gaseous Fe(OH)(Me-amd), name: (N,N'-dimethylacetamidinato)(hydroxo)iron; G0W0@ωB97X-D3(BJ)//ωB97X-D3(BJ) (remark: not checked against measurements); ionization energy of occupied level 31, counted from the highest, degenerate levels grouped: 21.3 eV; ionization energy of occupied level 32, counted from the highest, degenerate levels grouped: 23.1 eV; ionization energy of occupied level 33, counted from the highest, degenerate levels grouped: 23.9 eV; ionization energy of occupied level 34, counted from the highest, degenerate levels grouped: 26.6 eV; ionization energy of occupied level 35, counted from the highest, degenerate levels grouped: 29.0 eV; ionization energy of occupied level 36, counted from the highest, degenerate levels grouped: 29.2 eV
gaseous Ir(hfac)(CO), name: carbonyl(hexafluoroacetylacetonato)iridium; G0W0@ωB97X-D3(BJ)//ωB97X-D3(BJ) (remark: not checked against measurements); ionization energy of occupied level 31, counted from the highest, degenerate levels grouped: 34.6 eV; ionization energy of occupied level 32, counted from the highest, degenerate levels grouped: 38.6 eV
gaseous Ir(Me-amd)2, name: bis(N,N'-dimethylacetamidinato)iridium; G0W0@ωB97X-D3(BJ)//ωB97X-D3(BJ) (remark: not checked against measurements); ionization energy of occupied level 31, counted from the highest, degenerate levels grouped: 26.2 eV; ionization energy of occupied level 32, counted from the highest, degenerate levels grouped: 28.8 eV